Simulation summary

[r²SCAN+U shifted to the HSE06 gap] Sr3CoTa2O9 [P-3m1]: n_∞ = 2.04, ion-clamped dielectric constant = 4.17, refractive index n (λ = 589 nm) = 2.09, double refraction at long wavelengths = 0.013, birefringence Δn at 589 nm = 0.014, Abbe number = 30
[r²SCAN+rVV10 shifted to the HSE06 gap] Cs3Sc2NpS6 [C2/m]: n_∞ = 2.36, ion-clamped dielectric constant = 5.58, refractive index n (λ = 589 nm) = 2.61, double refraction at long wavelengths = 0.236, birefringence Δn at 589 nm = 0.454, lowest photon energy with direct absorption coefficient α_dir ≥ 1 μm⁻¹ = 1.66 eV
[r2SCAN meta-GGA] Ca2MgPoO6 [P21/c]: effective electron mass in the b direction = 0.66 m_0, electron effective mass along a direction 3° from the reciprocal axis c* = 0.83 m_0, electron effective mass at 3° from the a axis = 0.93 m_0
[r²SCAN+rVV10] GdHBrF [R-3m]: number of 5d electrons per gadolinium atom in filled states = 1.4, normalized first moment of the occupied Gd 5d projected density of states about the VBM = -2.51 eV, number of 4f electrons per gadolinium atom in filled states = 7.1, normalized first moment of the occupied Gd 4f projected density of states about the VBM = -3.48 eV, number of 1s electrons per hydrogen atom in filled states = 1.2, normalized first moment of the occupied H 1s projected density of states about the VBM = -1.57 eV